First-principles data

formula & system & theory & remark & core-level O 1s binding energy (from the vacuum level of the adsorbate-free surface, calibrated to one measured line) [eV] & core-level O 1s binding-energy shift (relative to the substrate's own line) [eV] \\
\hline
α-cristobalite SiO2(101) surface with 4.9 single silanol groups per nm² & surface O atom (bonded to H and Si, and to Hf of the adsorbate; donating an H bond to O; 0.1 Å below the adsorbate-free surface's top heavy atom) beside the adsorbed product of the step O-H* + HfI4 → O-HfI3* + HI, surface concentration Γ = 0.61 nm⁻² & PBEsol ΔSCF on r2SCAN+rVV10 geometries & its lab check passed, but had no case like this; the product may have lower forms & 539.04 & 1.09 \\